Relaxed structures from a DFT study of Mn on Zr's site in HfZrO4 (P-1)

They can include metastable forms and reference structures, such as a clean host or a free molecule. Learned potentials proposed many of the starting structures, and made any amorphous part.

A periodic cell (Hf12MnO48Zr11, charge +1, net moment 2 μB), relaxed in HSE06 with forces of up to 0.18 eV/Å left:
72
Lattice="-6.0065 5.1987 -5.2178 -6.0416 -5.2094 -5.2139 -3.3502 0.0228 10.493" pbc="T T T"
O -8.63 -0.915 -7.065
Mn -10.234 -0.005 -7.056
Hf -7.376 -2.408 -6.298
O -9.21 1.443 -6.1
O -10.926 -1.082 -5.465
O -6.283 -3.929 -5.058
O -6.26 1.259 -5.121
O -11.507 1.476 -4.868
O -8.127 3.436 -4.498
O -8.114 -1.721 -4.438
Hf -9.825 -2.802 -4.123
Hf -9.878 2.401 -4.03
Zr -12.03 -0.157 -3.709
Zr -6.93 -0.229 -3.689
O -8.639 0.887 -3.434
O -10.483 -1.335 -2.756
O -5.217 3.902 -2.75
O -5.363 -1.389 -2.71
O -5.787 1.378 -2.5
O -5.721 -3.986 -2.371
O -10.902 1.349 -2.388
O -7.654 4.279 -1.873
O -2.567 -0.981 -1.829
O -12.79 -0.878 -1.794
O -7.652 -0.893 -1.817
Zr -14.47 0.241 -1.467
Zr -9.329 0.22 -1.48
Zr -4.243 0.219 -1.51
Hf -6.424 2.861 -1.069
Hf -6.44 -2.427 -1.03
O -8.177 -3.506 -0.758
O -8.149 1.729 -0.766
O -3.038 1.7 -0.798
O -10.036 -1.267 -0.108
O -4.889 -1.233 -0.091
O -5.358 1.329 0.135
O -10.469 1.275 0.189
O -12.337 -1.722 0.821
O -7.279 -1.641 0.794
O -7.176 3.528 0.789
Hf -8.945 -2.813 1.119
Hf -8.891 2.402 1.11
Zr -11.126 -0.224 1.537
Zr -6.044 -0.197 1.541
Zr -0.936 -0.236 1.502
O -2.594 0.911 1.821
O -7.763 -4.284 1.879
O -12.912 0.805 1.892
O -7.728 0.919 1.871
O -9.633 -1.338 2.545
O -4.469 -1.333 2.531
O -9.556 3.858 2.551
O -10.079 -3.867 2.799
O -10.059 1.346 2.782
O -4.898 1.353 2.755
O -6.78 -0.895 3.438
Zr -3.348 0.234 3.729
Zr -8.478 0.217 3.752
Hf -5.563 2.843 4.132
Hf -5.585 -2.379 4.199
Hf -10.628 2.845 4.159
O -7.284 -3.496 4.526
O -7.278 1.722 4.464
O -4.009 -1.256 5.144
O -9.139 3.941 5.144
O -9.136 -1.271 5.165
O -4.464 1.275 5.374
O -6.326 -1.741 6.089
Hf -7.989 2.371 6.334
Hf -8.064 -2.807 6.394
Zr -5.125 -0.219 6.785
O -6.837 0.872 7.079

A periodic cell (Hf12MnO48Zr11, charge +3, net moment 2 μB), relaxed in DD-RSH-CAM with forces of up to 0.18 eV/Å left:
72
Lattice="-6.0065 5.1987 -5.2178 -6.0416 -5.2094 -5.2139 -3.3502 0.0228 10.493" pbc="T T T"
Mn -10.384 0.769 -6.837
Hf -7.255 -2.591 -6.191
O -9.587 -0.832 -6.185
O -9.131 1.757 -6.092
O -10.508 -1.353 -5.481
O -11.328 1.173 -5.191
O -6.247 1.242 -5.153
O -6.206 -3.97 -5.079
O -8.114 3.449 -4.503
O -8.044 -1.774 -4.431
Hf -9.824 2.392 -4.133
Hf -9.736 -2.939 -4.042
Zr -6.896 -0.225 -3.728
Zr -6.9 4.859 -3.711
Zr -12.097 -0.158 -3.63
O -8.615 0.897 -3.435
O -10.491 -1.358 -2.81
O -5.414 3.778 -2.763
O -5.327 -1.3 -2.739
O -5.777 -3.723 -2.486
O -5.788 1.279 -2.514
O -10.937 1.352 -2.512
O -7.696 -0.902 -1.865
O -2.502 -0.908 -1.86
O -7.679 4.234 -1.856
O -12.777 -0.917 -1.814
Zr -9.371 0.206 -1.578
Zr -4.212 0.195 -1.538
Zr -14.447 0.189 -1.45
Hf -6.507 2.727 -1.18
Hf -6.557 -2.309 -1.05
O -8.159 1.69 -0.807
O -2.963 1.669 -0.759
O -8.181 -3.515 -0.698
O -10.048 -1.259 -0.126
O -4.96 -1.28 -0.105
O -10.437 1.29 0.101
O -5.294 1.308 0.128
O -7.031 3.506 0.697
O -12.37 -1.651 0.843
O -7.302 -1.654 0.801
Hf -8.978 -2.807 1.127
Hf -8.86 2.42 1.079
Zr -11.15 -0.119 1.401
Zr -6.034 -0.207 1.54
O -7.711 -4.25 1.899
O -7.72 0.932 1.862
O -2.51 0.87 1.89
O -12.875 0.855 2.048
O -4.476 -1.343 2.493
O -9.518 3.859 2.499
O -9.979 -1.309 2.624
O -10.061 1.352 2.71
O -9.981 -3.887 2.8
O -4.862 1.314 2.776
O -6.833 -0.934 3.385
Zr -3.309 0.194 3.746
Zr -8.476 0.252 3.73
Hf -5.575 -2.359 4.137
Hf -10.646 2.839 4.108
Hf -5.558 2.791 4.15
O -7.258 1.702 4.476
O -7.208 -3.564 4.561
O -9.082 -1.299 5.134
O -3.99 -1.27 5.115
O -9.13 3.917 5.11
O -4.459 1.297 5.396
O -6.291 -1.7 6.029
Hf -8.001 -2.727 6.336
Hf -8.007 2.389 6.347
Zr -5.119 -0.2 6.778
O -6.794 0.936 7.112

A periodic cell (Hf12MnO48Zr11, charge +1, net moment 2 μB), relaxed in DD-RSH-CAM with forces of up to 0.11 eV/Å left:
72
Lattice="-6.0065 5.1987 -5.2178 -6.0416 -5.2094 -5.2139 -3.3502 0.0228 10.493" pbc="T T T"
O -8.662 -0.935 -7.088
Mn -10.27 -0.018 -7.048
Hf -7.382 -2.393 -6.302
O -9.514 1.352 -6
O -10.962 -1.109 -5.477
O -6.264 -3.919 -5.066
O -6.255 1.276 -5.104
O -11.424 1.471 -4.908
O -8.129 -1.691 -4.462
O -8.126 3.436 -4.542
Hf -9.81 -2.809 -4.119
Hf -9.832 2.402 -4.013
Zr -12.028 -0.187 -3.715
Zr -6.935 -0.23 -3.684
O -8.585 0.936 -3.347
O -10.495 -1.336 -2.767
O -5.266 3.875 -2.783
O -5.372 -1.392 -2.718
O -5.762 1.35 -2.481
O -5.767 -4.003 -2.402
O -10.888 1.347 -2.386
O -2.547 -0.977 -1.854
O -7.682 4.236 -1.908
O -12.8 -0.905 -1.837
O -7.669 -0.936 -1.835
Zr -9.321 0.223 -1.472
Zr -4.22 0.218 -1.5
Zr -14.448 0.263 -1.48
Hf -6.432 2.849 -1.081
Hf -6.429 -2.415 -1.049
O -3.011 1.677 -0.766
O -8.146 -3.534 -0.73
O -8.131 1.696 -0.724
O -10.047 -1.274 -0.112
O -4.906 -1.212 -0.098
O -5.341 1.339 0.148
O -10.46 1.274 0.202
O -12.36 -1.693 0.789
O -7.268 -1.639 0.77
O -7.199 3.547 0.763
Hf -8.928 -2.807 1.111
Hf -8.89 2.398 1.112
Zr -11.15 -0.227 1.544
Zr -6.045 -0.198 1.536
Zr -0.92 -0.222 1.505
O -2.574 0.925 1.844
O -7.706 -4.24 1.897
O -12.903 0.836 1.942
O -7.727 0.933 1.897
O -9.653 -1.325 2.535
O -4.482 -1.326 2.522
O -9.553 3.879 2.533
O -10.038 -3.854 2.795
O -4.881 1.347 2.765
O -10.073 1.358 2.809
O -6.801 -0.92 3.411
Zr -3.331 0.235 3.73
Zr -8.476 0.223 3.755
Hf -5.566 2.837 4.133
Hf -5.587 -2.374 4.194
Hf -10.582 2.897 4.151
O -7.262 1.698 4.488
O -7.255 -3.522 4.557
O -4.019 -1.26 5.132
O -9.128 3.962 5.122
O -9.149 -1.266 5.152
O -4.444 1.281 5.379
O -6.341 -1.711 6.062
Hf -7.986 2.365 6.343
Hf -8.055 -2.812 6.398
Zr -5.129 -0.213 6.775
O -6.809 0.905 7.107
